* neutral complex [MoO2(H3SiO4)(OH)(H2O)2] in water, distorted octahedral, singlet, ligand bound by 1 O, protonated at O ×3; ligand, in any protonation state: silicate: B3LYP-D4/C-PCM with no outer waters d(Mo–O_ligand) 1.947 Å, r(Mo-oxo) 1.704 Å, d(Mo–OH) 1.921 Å, d(Mo–OH2) 2.391 Å
* neutral complex [MoO2(H3SiO4)2(H2O)2] in water, distorted octahedral, singlet, ligand bound by 2 O, protonated at O ×6; ligand, in any protonation state: silicate: B3LYP-D4/C-PCM with no outer waters d(Mo–O_ligand) 1.931 Å, r(Mo-oxo) 1.701 Å, shortest Mo–O(aqua) bond length 2.363 Å, longest Mo–water bond distance 2.373 Å